Calculated properties

crystal, space group, system, functional, remark, result
clean TiN(100) vs. a-SiO2 with 4.1 OH/nm², -, "initial uptake of (benzene)(1,3-cyclohexadiene)ruthenium after the inhibitor aniline (100 Pa; a full layer wherever it stays), precursor at 10 Pa", transition-state theory on r²SCAN+rVV10 (no better than guessing on published processes), "this method missed its lab check on sticking probabilities; first steps on ideal surfaces, not a film's selectivity; one patch of a glass that a learned potential made; the limits are for a further step that takes 1 s or no time; the slab has a lower form; this approach missed its lab check on selectivity; uptake on SiO2 may be too low; uptake on TiN(100) may be too low", lower limit of log10 of the uptake rate on TiN(100) over that on SiO2 (150 °C) -63.3; lower limit of log10 of the uptake rate on TiN(100) over that on SiO2 (250 °C) -51.1; lower limit of log10 of the uptake rate on TiN(100) over that on SiO2 (350 °C) -42.8; upper limit of log10 of the uptake rate on TiN(100) over that on SiO2 (150 °C) -60.6; upper limit of log10 of the uptake rate on TiN(100) over that on SiO2 (250 °C) -46.3; upper limit of log10 of the uptake rate on TiN(100) over that on SiO2 (350 °C) -36.6
alpha-Al2O3, R-3c, "Hf on Al's site, neutral, 1 unpaired electron, 1e20 defects/cm³", HSE06 (partly with r²SCAN force constants) + T-matrix and Boltzmann transport, the same calculation in r2SCAN missed its lab check; leaves out scattering by the defect's spin or reorientation; the force constants are rough, mean phonon-defect scattering rate from the force-constant change alone (2 THz) 1.1 ns⁻¹; mean phonon-defect scattering rate from the force-constant change alone (3 THz) 7.2 ns⁻¹; mean phonon-defect scattering rate from the force-constant change alone (4 THz) 38 ns⁻¹; mean phonon-defect scattering rate from the force-constant change alone (6 THz) 110 ns⁻¹; mean phonon-defect scattering rate from the force-constant change alone (8 THz) 110 ns⁻¹; mean phonon-defect scattering rate from the force-constant change alone (12 THz) 120 ns⁻¹
Ca3Tl5, Cmcm, "r2SCAN structure, axes b < a < c", LAK, -, mean Fermi velocity 5.89 ×10⁵ m/s
bare Ru(0001), -, "O atom (bonded to C, and to Ru of the surface) of intact adsorbed EtCOOH, coverage 0.99 per nm²", r²SCAN ΔSCF on r²SCAN+rVV10 geometries, not checked against measurements, "core-level O 1s binding-energy shift (relative to O bonded to C in gaseous EtCOOH, after adding the adsorbate-free surface's work function) -0.72 eV; initial-state part of the O 1s shift (relative to O bonded to C in gaseous EtCOOH, after adding the adsorbate-free surface's work function) 2.26 eV; final-state (screening) part of the O 1s shift (relative to O bonded to C in gaseous EtCOOH, after adding the adsorbate-free surface's work function) -2.98 eV"